Computed values

| crystal | symmetry | case | theory | remark | substitution energy [eV] |
|---|---|---|---|---|---|
| scheelite-type barium molybdate(VI) | I4₁/a | P replacing Mo, 1 in 4 | HSE06 hybrid DFT | - | 1.21 |
| Chevrel-phase Mo₃Te₄ | - | Cl replacing Te (3-fold site), 1 in 16 | HSE06 hybrid DFT | doubtful: it includes the strain energy of another functional's geometry | -0.93 |
| CoGa₂ | Fddd | Fe replacing Co, 1 in 12 | DFT (PBEsol) | - | 0.24 |
| Ir₄SrY | F4̄3m | Na replacing Sr, 1 in 4 | optPBE-vdW | - | 0.85 |
| As₆Ga₈PSb | Pm | Bi replacing As (site 6 of 6), 1 in 12 | DFT-LDA | doubtful: it includes the strain energy of another functional's geometry | 1.10 |
| 2H-carborundum | P6₃mc | Se replacing C, 1 in 36 | HSE06 hybrid DFT | doubtful: it includes the strain energy of another functional's geometry | 6.40 |
| zircon-type lutetium vanadate | I4₁/amd | Ru replacing vanadium, 1 in 6 | r²SCAN+D3(BJ) | - | 7.51 |
| Sr2PbO4-type dicadmium stannate | - | Zr replacing Cd, 1 in 8 | r2SCAN meta-GGA | doubtful | -3.65 |